Simulation summary

Formula & Space group & Theory & Result \\
\hline
CdNdKTe3 & Cmcm, #63 & r2SCAN & mean atomic volume 36.4 Å³/atom \\
ordered Hg0.25Cd0.75Te & I-42m, #121 & HSE06 & net spin moment 0.00 μB/atom \\
Ho2SBr2 & R-3m & rev-vdW-DF2 & ρ_calc 6.81 g/cm³; E_compound − E_competing phases -61 meV atom⁻¹; electronic DOS g(EF) 0.30 per eV per atom \\
In5Au2Mg4 & P2/m, #10 & r2SCAN & enthalpy of formation -0.29 eV atom⁻¹ \\